Calculated properties

Calculations on polar orthorhombic (Pca21) ZrO2 with Sr on 3.12% of the cation sites and Mo on 3.12% of the cation sites (stress-free, one quasi-random Zr30SrMoO64 cell, uniform polarization reversal through the tetragonal structure) with r²SCAN+rVV10 yield a transition-state volume per cation of 34.41 Å^3 and a calculated bandgap (at the transition state) of 2.48 eV. With r²SCAN+rVV10, we obtain for wurtzite GaN with Zn on 37.5% of the cation sites and W on 12.5% of the cation sites (stress-free, one quasi-random Ga24Zn18W6N48 cell) a cell volume per cation of 23.84 Å^3, a c/a ratio of 1.611 and a mean dimensionless internal parameter, u of 0.3803. Calculations on the antipolar Pbca phase of ZrO2 with Nd substituted on 6.25% of the cation sites and 1.56% of the O sites vacant for charge compensation (εxx = εyy = -2% referred to the polar phase's (001) plane, this phase's own lowest-energy orientation, one SQS realization, Zr30Nd2O63) with r²SCAN+rVV10 yield a cell volume per cation of 34.21 Å^3 and a σ∥ (mean in-plane stress, tensile positive) of 0.0 GPa. With r²SCAN+rVV10, we obtain for Ca and Hf co-doped wurtzite Al0.67Sc0.33N (4.17% and 4.17% of cation sites, respectively) (zero stress, single Al28Sc16Hf2Ca2N48 SQS, homogeneous polarization switching via the nonpolar h-BN-like phase) a transition-state volume per cation of 22.92 Å^3, a c/a (TS) of 1.290 and a calculated bandgap (at the transition state) of 1.90 eV. Calculations on antipolar Pbca-HfO2 with 12.5% of the host cations replaced by titanium (εxx = εyy = -2% referred to the polar phase's (001) plane, this phase's own lowest-energy orientation, one SQS realization, Hf28Ti4O64) with r²SCAN+rVV10 yield a cell volume per cation of 32.33 Å^3 and a σ∥ (mean in-plane stress, tensile positive) of 0.9 GPa. With r²SCAN+rVV10, we obtain for Ca- and W-codoped o-HfO2 (Pca2₁), Ca at 6.25% and W at 6.25% of the cation sublattice (zero pressure, one Hf28Ca2W2O64 SQS) a cell volume per cation of 33.26 Å^3 and a mean anion polar displacement (fluorite reference) of 0.282 angstrom. Calculations on Ce-alloyed polar Pca2₁ HfO2 with Ce on 12.5% of cation sites (εxx = εyy = -2% referred to the polar phase's (111) plane, this phase's own lowest-energy orientation, one SQS realization, Hf28Ce4O64) with r²SCAN+rVV10 yield a cell volume per cation of 33.43 Å^3 and a σ∥ (mean in-plane stress, tensile positive) of -7.7 GPa. With r²SCAN+rVV10, we obtain for Be-doped polar orthorhombic HfO2 (Pca2₁) with Be on 3.12% of cation sites and charge-compensating vacancies on 1.56% of O sites ((001) film with εxx = εyy = 0% in the film plane, one Hf31BeO63 SQS supercell, all polar units switched together via the tetragonal phase) (remark: the tetragonal structure is distorted) a transition-state volume per cation of 33.25 Å^3 and a calculated bandgap (at the transition state) of 4.85 eV. With r²SCAN+rVV10, we obtain for anion-doped polar o-HfO2 with 3.12% of the anion sites occupied by N and 1.56% of the O sites vacant as charge compensation (pseudomorphic to the polar phase's (111) plane biaxially strained by -2%, adopting its own minimum-energy orientation, Hf32O61N2 cell) a cell volume per cation of 32.53 Å^3 and a σ∥ (mean in-plane stress, tensile positive) of -8.0 GPa. Calculations on antipolar orthorhombic (Pbca) Hf0.5Zr0.5O2 with Sc on 12.5% of the cation sites and compensating vacancies on 3.12% of the O sites (clamped to the polar phase's (111) plane at -2% biaxial strain, in its own lowest orientation, one quasi-random Hf14Zr14Sc4O62 cell) with r²SCAN+rVV10 yield a cell volume per cation of 32.55 Å^3 and a σ∥ (mean in-plane stress, tensile positive) of -7.6 GPa. With r²SCAN+rVV10, we obtain for La-doped polar orthorhombic HfO2 (Pca2₁) with La on 6.25% of cation sites and charge-compensating vacancies on 1.56% of O sites (biaxially strained (-1%) (111) film, single Hf30La2O63 SQS, coherent polarization reversal by exchange of the polar and nonpolar spacer layers) a transition-state volume per cation of 33.57 Å^3 and a calculated bandgap (at the transition state) of 4.50 eV. Calculations on magnesium-doped ZnS, hexagonal BN-like polymorph with planarity enforced, 33.3% cation-site doping (zero pressure, one Zn32Mg16S48 SQS) with r²SCAN+rVV10 yield a cell volume per cation of 39.75 Å^3 and a c/a ratio of 1.375. Calculations on La- and P-codoped o-Hf0.5Zr0.5O2 (Pca2₁), La at 3.12% and P at 3.12% of the cation sublattice (zero pressure, one Hf15Zr15LaPO64 SQS) with r²SCAN+rVV10 yield a cell volume per cation of 33.97 Å^3 and a mean anion polar displacement (fluorite reference) of 0.256 angstrom. Calculations on Lu-doped polar orthorhombic HfO2 (Pca2₁) with Lu on 6.25% of cation sites and charge-compensating vacancies on 1.56% of O sites ((111) thin film, +2% epitaxial strain, one Hf30Lu2O63 SQS supercell, lowest unconstrained path found for ferroelectric switching of 32 f.u.) with r²SCAN+rVV10 yield a transition-state volume per cation of 33.98 Å^3 and a calculated bandgap (at the transition state) of 4.27 eV. Calculations on the polar Pca2₁ phase of ZrO2 with 12.5 cat.% V and N on 6.25% of anion sites (stress-free, single Zr28V4O60N4 special quasirandom structure, collective polarization reversal through the nonpolar tetragonal intermediate) with r²SCAN+rVV10 (remark: the polar phase is strongly distorted; a more distorted form of the stress-free polar phase is lower) yield a transition-state volume per cation of 33.81 Å^3 and a calculated bandgap (at the transition state) of 2.25 eV. Calculations on Zn and Zr co-doped wurtzite AlN (16.7% and 16.7% of cation sites, respectively) ((0001) thin film, -3% epitaxial strain, one Al32Zn8Zr8N48 SQS supercell, lowest unconstrained path found for ferroelectric switching of 48 f.u.) with r²SCAN+rVV10 yield a transition-state volume per cation of 22.40 Å^3, a c/a (TS) of 1.697 and a calculated bandgap (at the transition state) of 2.50 eV.